Simulation summary

ZrScSb$_2$ in I4$_1$/amd by r2SCAN+rVV10 => formation energy -0.93 eV atom⁻¹
RhRuY$_2$Ge$_2$ in Pmc2$_1$ by r2SCAN meta-GGA => formation energy -0.92 eV atom⁻¹
Y4FeSn in P-1 by r2SCAN meta-GGA => formation energy -0.28 eV atom⁻¹
PuFr$_2$Br$_6$ in Fm-3m by r2SCAN+U => formation energy -1.87 eV atom⁻¹
Al$_{11}$MnLaO$_{19}$ in P6$_3$mc by r2SCAN+U => formation energy -3.37 eV atom⁻¹
Hf2ZrPd4Sb4 in I-42m by r2SCAN meta-GGA => formation energy -0.78 eV atom⁻¹
ZnTmCsS$_3$ in Cmcm by r2SCAN+rVV10 => formation energy -1.80 eV atom⁻¹
Y12Co6Bi in Im-3 by r2SCAN meta-GGA => formation energy -0.20 eV atom⁻¹
AcNaCl$_4$ in I4$_1$/amd by r2SCAN+rVV10 => formation energy -2.63 eV atom⁻¹
Hg2SnCl2 in R-3m by r2SCAN+rVV10 => formation energy -0.57 eV atom⁻¹
IrLi$_2$Na$_3$O$_6$ in C2/m by r2SCAN meta-GGA => formation energy -1.51 eV atom⁻¹
VCrMg$_{14}$O$_{16}$ in Pmmm by r2SCAN+U => formation energy -2.88 eV atom⁻¹
NpNaBr$_4$ in Imma by r2SCAN+U => formation energy -1.87 eV atom⁻¹
C5H4O4N2 in P21 by r2SCAN+rVV10 => formation energy -0.16 eV atom⁻¹
Pu$_2$YNa$_3$Se$_6$ in C2/m by r2SCAN+rVV10 => formation energy -1.84 eV atom⁻¹
NaMg2AlF8 in Cmmm by r2SCAN meta-GGA => formation energy -3.69 eV atom⁻¹
Nb3Mo3Al2 in R32 by r2SCAN meta-GGA => formation energy -0.26 eV atom⁻¹
CoTi$_6$Sb$_2$ in P-62m by r2SCAN meta-GGA => formation energy -0.46 eV atom⁻¹
Cu$_4$Tb$_3$Si$_4$ in Immm by r2SCAN meta-GGA => formation energy -0.69 eV atom⁻¹
FeAsSe in P2$_1$ by r2SCAN meta-GGA => formation energy -0.22 eV atom⁻¹
Cu$_3$Tl$_4$F$_{10}$ in I4/mmm by r2SCAN+U => formation energy -1.91 eV atom⁻¹
Al$_4$Co$_3$Mn in P4/mmm by r2SCAN meta-GGA => formation energy -0.47 eV atom⁻¹
KCs$_3$Te$_2$ in P-4m2 by r2SCAN+rVV10 => formation energy -1.21 eV atom⁻¹
ReCsOF$_6$ in P2$_1$/c by r2SCAN meta-GGA => formation energy -2.53 eV atom⁻¹
Mn$_2$Y$_3$Ge$_7$ in Cmmm by r2SCAN meta-GGA => formation energy -0.48 eV atom⁻¹
Pd$_{14}$CrNb in P4/mmm by r2SCAN meta-GGA => formation energy -0.19 eV atom⁻¹
Hg3(SO4)2(OH)2·H2O in C2/c by r2SCAN+rVV10 => formation energy -1.10 eV atom⁻¹
Sc2WRh9 in P4/mmm by r2SCAN meta-GGA => formation energy -0.53 eV atom⁻¹
Al$_2$Rh$_4$FeMn in P4/mmm by r2SCAN meta-GGA => formation energy -0.82 eV atom⁻¹
URb$_2$I$_2$Br$_4$ in C2/m by r2SCAN+U => formation energy -1.71 eV atom⁻¹
CsTl2TeSe in P21/m by r2SCAN+rVV10 => formation energy -0.66 eV atom⁻¹
Ba5Sr2Ag in Pbam by r2SCAN meta-GGA => formation energy -0.04 eV atom⁻¹